When tetragonal Bi1 In1 Pd4 Y4 (P4/m, #83) is calculated with LAK, the density of states N(E) averaged over approximately E_F ± 0.2 eV is 0.580 states/eV per atom.
When trigonal N3 Nb2 Zr1 (P3̄m1, #164) (at 6 GPa) is calculated with PBE, the density of states N(E) averaged over approximately E_F ± 0.2 eV is 0.390 states/eV per atom.
When orthorhombic Fe1 Nb1 (Cmmm, #65) is calculated with PBEsol (remark: not the ground state), the density of states N(E) averaged over approximately E_F ± 0.2 eV is 0.818 states/eV per atom, the average electron speed at the Fermi level is 4.856 10⁵ m/s, the spin polarization ratio near the Fermi energy is 5.73 % and the max. atomic spin moment m_s is 1.715 Bohr magnetons.
We ran PBEsol on monoclinic Co2 Ge1 Pt2 Si3 (Pm, #6) and found that its density of states N(E) averaged over approximately E_F ± 0.2 eV is 0.246 states/eV per atom.
We ran PBEsol+U on rhombohedral Co1 O1 Pd1 Te1 (R3m, #160) and found that its density of states N(E) averaged over approximately E_F ± 0.2 eV is 0.465 states/eV per atom, its average electron speed at the Fermi level is 4.966 10⁵ m/s, its spin polarization ratio near the Fermi energy is -31.54 % and its max. atomic spin moment m_s is 2.504 Bohr magnetons.
We ran r²SCAN on CoCuAl4 (P4/mmm) and found that its density of states N(E) averaged over approximately E_F ± 0.2 eV is 0.470 states/eV per atom.
When Ca2N (R-3m) is calculated with LDA, the density of states N(E) averaged over approximately E_F ± 0.2 eV is 0.308 states/eV per atom and the average electron speed at the Fermi level is 4.528 10⁵ m/s.
When hexagonal Mo1 N3 W2 (P6̄m2, #187) (+2% biaxial strain in the (0001) plane, other dimensions held) is calculated with PBE, the density of states N(E) averaged over approximately E_F ± 0.2 eV is 0.563 states/eV per atom, the strain energy is 19.52 meV per atom and the ⟨σ_∥⟩ (tension positive) is 14.25 GPa.
When tetragonal Nb1 O3 Sr1 (P4/mbm, #127) is calculated with LDA, the density of states N(E) averaged over approximately E_F ± 0.2 eV is 0.244 states/eV per atom.
We ran PBEsol on hexagonal La2 Mo1 N2 O2 (P6̄m2, #187) (at 1.5 GPa) and found that its density of states N(E) averaged over approximately E_F ± 0.2 eV is 0.297 states/eV per atom and its max. atomic spin moment m_s is 0.790 Bohr magnetons.
We ran PBEsol on rhombohedral Ag4 Se3 (R3̄m, #166) and found that its density of states N(E) averaged over approximately E_F ± 0.2 eV is 0.615 states/eV per atom.
When trigonal C1 Si3 (P3m1, #156) (+1.2% biaxial strain in the (0001) plane) is calculated with PBE, the density of states N(E) averaged over approximately E_F ± 0.2 eV is 0.125 states/eV per atom, the strain energy is 2.804 meV per atom and the ⟨σ_∥⟩ (tension positive) is 2.645 GPa.